NaBiO2 (Pm) by rev-vdW-DF2 -> magnetic moment 0.00 μB/atom
Zr2VGe3Sb3 (P4/nmm) by r²SCAN -> density 7.57 g/cm³, energy above competing phases 46 meV/atom, cohesive energy 4.39 eV/atom, states at Fermi level 0.34 per eV per atom